First-principles data

formula & system & method & remark & ⁶⁷Zn quadrupole coupling C_Q (eQV_zz/h) [MHz] \\
\hline
amorphous InGaZnO4 (cooled at 270 K/ps) & Zn atom (bonded to 5 O; to 4 O without the defect; 3.99 Å from the defect) at interstitial H (charge -1; as H on metal; nearest metals Zn at 1.6 Å, In at 1.8 Å, Zn at 3.0 Å, Ga at 3.2 Å and In at 3.3 Å) & HSE06 on r²SCAN geometries & such values missed their lab check; a learned potential made the glass; usually not the lowest form at this charge; includes a lasting rearrangement of the glass & 19.5 \\